SnPb₃Ca₂Te₆ (C2/m); r2SCAN+rVV10; principal EFG component Vzz at the Ca site 0.083 ×10²¹ V/m²; quadrupole asymmetry parameter for calcium 0.72; absolute value of eQV_zz/h at the calcium nucleus 0.082 MHz; highest Ca NQR frequency 0.017 MHz; principal EFG component Vzz at the Sn site 0.94 ×10²¹ V/m²; quadrupole asymmetry parameter for tin 0.21
Zn₃AuAg₄Ba₂ (P4̄m2); r2SCAN; principal EFG component Vzz at the Ba site -1.51 ×10²¹ V/m²; quadrupole asymmetry parameter for barium 0.94; absolute value of eQV_zz/h at the barium nucleus 8.64 MHz; highest Ba NQR frequency 4.91 MHz